compound  space group  system  theory  result
Al₂PbCeO₆  R32, no. 155  -2.4% equibiaxial strain in (0001)  DFT (PBE)  hole mass (harmonic mean over directions) 1.606 m_e; energy relative to the unstrained cell 17.52 meV/atom; mean in-plane stress, positive in tension -10.52 GPa
InAl5P6  Pmm2  on the lattice of InAl5As6  optB88-vdW  hole mass (harmonic mean over directions) 0.482 m_e